Calculated properties

| Crystal | System | Method | Remark | Result |
|---|---|---|---|---|
| amorphous SiO<sub>2</sub> slab bearing 1.4 free OH groups per square nanometer | one impact of a neutral 25 eV H atom, incident along the normal, aimed at a point 0.1 Å from the highest Si atom, on a line that passes 1.28 Å from O at the top and 1.96 Å from H 0.1 Å above the top, slab at 0 K, depths below the host's highest atom, negative above it | r2SCAN molecular dynamics | the pseudopotentials make the closest collision's repulsion too low; one trajectory, not a mean; a learned potential made the glass | projectile's kinetic energy 0.1 fs into the simulation 25.02 eV; projectile's kinetic energy 1 fs into the simulation 24.98 eV; projectile's kinetic energy 2 fs into the simulation 24.71 eV; projectile's kinetic energy 2.9 fs into the simulation 23.68 eV; projectile's kinetic energy 3.9 fs into the simulation 16.56 eV; projectile's kinetic energy 4.6 fs into the simulation 0.90 eV |
| neutral Si atom interacting with a neutral Tl atom in vacuum | lowest electronic state found, relative to the separate atoms | scalar-relativistic MP2 | not checked against measurements; lacks spin-orbit coupling, which matters here | interatomic potential at 1.6 Å 9.803 eV; interatomic potential at 1.8 Å 3.346 eV; interatomic potential at 2 Å 0.364 eV; interatomic potential at 2.2 Å -1.263 eV; interatomic potential at 2.4 Å -1.954 eV |